Simulation summary

At the rVV10 level, monoclinic As₃PS₆ in No. 6 shows a cell volume per atom of 22.1 Å3/atom.